{"formula": "TeSe2", "sg": "C2", "xc": "HSE06, with r²SCAN's spin-orbit correction", "calculated cell absorber E_g [eV]": 1.08}
{"formula": "tetragonal AgCuCdSiS4", "sg": "#82", "xc": "HSE06+D3", "bulk modulus calculated with the HSE06 hybrid functional [GPa]": 77, "elastic shear modulus μ at the HSE06 level [GPa]": 23, "HSE06 Young's modulus [GPa]": 63, "Debye sound velocity v_D [km s⁻¹]": 2.529, "G_min [GPa]": 14.8}
{"formula": "tetragonal Gd2CoAl4Sn2", "sg": "#139", "xc": "r²SCAN", "total magnetic moment per atom [μ_B/atom]": 0.00}
{"formula": "monoclinic CdZn2Te3", "sg": "#9", "xc": "r²SCAN+rVV10", "formation enthalpy [eV per atom]": -0.52}
{"formula": "tetragonal Er2CoRu3Ge4", "sg": "#115", "xc": "r²SCAN", "crystallographic density D_x [g/cm³]": 9.70, "signed distance to the hull of all other phases (positive above) [meV atom⁻¹]": 17, "electronic DOS g(E_F) [per eV per atom]": 0.48}
{"formula": "trigonal CoCu8", "sg": "#164", "xc": "r²SCAN", "V/N [Å³/atom]": 11.4}
{"formula": "HfNb2C2", "sg": "R-3m", "case": "double counting: fixed, bands: pbesol, kelvin: 600", "xc": "PBEsol+DMFT at 600 K with a fixed double counting, paramagnetic", "E_g (DMFT, paramagnetic) [eV]": 0.0, "mass enhancement m*/m from DFT+DMFT": 1.06, "γ per formula unit (DMFT) [mJ/(mol K²)]": 3.4, "largest screened local moment along one axis from paramagnetic DMFT [μB]": 0.05, "largest equal-time local moment along one axis in DMFT [μB]": 1.67}
{"formula": "monoclinic Cu2CdSiSeS3", "sg": "#8", "case": "(001) surface plane", "xc": "r²SCAN", "surface energy per unit area [J m-2]": 0.36}